We ran DFT-PBEsol on the band of the antisymmetric deformation of CH3 bonded to Ga (4 modes per cell) at the reacting site after the step O-H* + GaMe3 → O-GaMe2* + CH4 on (101) surface of α-cristobalite SiO2 with 4.9 Q³ silanols/nm² (cell area 1.6 nm²) (remark: such values missed their lab check in r2SCAN+rVV10; the product may have lower forms) and found that its intensity-weighted harmonic frequency ΣI_iω_i/ΣI_i is 1382 cm-1.
When a substitutional technetium impurity at the gallium site in monoclinic IGZO in P2/m (Ga and Zn ordered in rows, charge +3, spin 1/2, about Cs symmetry, nucleus: Zn with 4 O at 1.91 to 2.07 Å, 3.34 Å from the atom with the most spin, mean of 2 alike) is calculated with PBEsol on HSE06 geometries, the CQ(⁶⁷Zn) is 14.7 MHz and the spin density integrated over the atom's Voronoi cell is 0.001 electrons.